Simulation summary

Q: What does r²SCAN+rVV10 give for one CO2 molecule on free-standing monolayer h-BN with a triangular 16-atom hole (ten B and six N) whose 12 rim atoms are replaced by O (the relaxed defect's two sides differ, and one is called the upper, in its physisorption well on the way in from above)?
A: The longest C-O bond length in the molecule is 1.168 angstrom, the displacement of the most displaced sheet atom is 0.04 angstrom and the net magnetic moment is 0.00 Bohr magnetons.